SCAN gives A15 Nb3Al (space group Pm-3n) a spin magnetic moment of Nb of 0.03 Bohr magnetons.

rev-vdW-DF2 predicts that Mn2Nb Laves phase has a spin magnetic moment of Nb of 0.01 Bohr magnetons and a spin magnetic moment of Mn of 0.65 Bohr magnetons.

r²SCAN+rVV10 gives Nb3Au (space group Pm-3n) a spin magnetic moment of Nb of 0.12 Bohr magnetons.